Simulation summary

trigonal NbMoSe3Te (P-3m1, no. 164), Sb-for-Te substitution, 1 in 6 by HSE06 => mean density of states in a window of roughly ±0.4 eV centred on EF 0.344 states/eV per atom
tetragonal TaNi (P4/mmm, no. 123), neutral antisite Ta on the Ni sublattice, 32-atom cell by HSE06 => mean density of states in a window of roughly ±0.4 eV centred on EF 0.730 states/eV per atom
tetragonal Y2RuPt3Ga4 (P-4m2, no. 115), neutral antisite Ru on the Pt sublattice (5-fold site), 40-atom cell by r²SCAN+SOC => mean density of states in a window of roughly ±0.4 eV centred on EF 0.474 states/eV per atom
trigonal Ni2AuCuSn4 (P-3m1, no. 164) by r2SCAN => mean density of states in a window of roughly ±0.4 eV centred on EF 0.421 states/eV per atom
tetragonal YSi2, Bi-for-Si substitution, 1 in 20 by PBEsol => mean density of states in a window of roughly ±0.4 eV centred on EF 0.400 states/eV per atom
La5Rh2Au (Fmmm), Pd substituting for Rh, 1 in 8 by r2SCAN => mean density of states in a window of roughly ±0.4 eV centred on EF 1.041 states/eV per atom
tetragonal CoNi2Ga3 (P4/mmm, no. 123), Mn-for-Co substitution, 1 in 4 by PBEsol => mean density of states in a window of roughly ±0.4 eV centred on EF 0.579 states/eV per atom, spin polarization near the Fermi level 2.50 %, total spin magnetic moment of the cell 0.260 Bohr magnetons, largest atomic spin magnetic moment 0.351 Bohr magnetons
hexagonal CaCu2Ga3 (P6/mmm, no. 191), neutral antisite Ga on the Cu sublattice, 36-atom cell by r2SCAN => mean density of states in a window of roughly ±0.4 eV centred on EF 0.235 states/eV per atom
TiTaTe (P4/nmm) by TM => mean density of states in a window of roughly ±0.4 eV centred on EF 0.687 states/eV per atom
tetragonal Sc4AlInSi4 (P4/m, no. 83) by HSEsol => mean density of states in a window of roughly ±0.4 eV centred on EF 0.281 states/eV per atom
trigonal Au2CuSn3 (P312, no. 149), neutral Cu vacancy, 36-atom cell by PBEsol => mean density of states in a window of roughly ±0.4 eV centred on EF 0.386 states/eV per atom
ferrite (Fe), Pd at a substitutional site, 12.5% Pd by PBEsol => mean density of states in a window of roughly ±0.4 eV centred on EF 0.904 states/eV per atom, spin polarization near the Fermi level -13.32 %, total spin magnetic moment of the cell 18.15 Bohr magnetons, largest atomic spin magnetic moment 2.650 Bohr magnetons
hexagonal W2Ru3Ir3 (P-6m2, no. 187) by r²SCAN+rVV10 => mean density of states in a window of roughly ±0.4 eV centred on EF 0.522 states/eV per atom
Ru2B3 (P63/mmc) by vdW-DF2 => mean density of states in a window of roughly ±0.4 eV centred on EF 0.210 states/eV per atom
tetragonal YSc2Pt9 (P4/mmm, no. 123), neutral Pt vacancy (site 3 of 4), 24-atom cell by r²SCAN+D3(BJ)+SOC => mean density of states in a window of roughly ±0.4 eV centred on EF 0.638 states/eV per atom
orthorhombic ZrPdSb (Pnma, no. 62), neutral antisite Pd on the Zr sublattice, 24-atom cell by HISS => mean density of states in a window of roughly ±0.4 eV centred on EF 0.322 states/eV per atom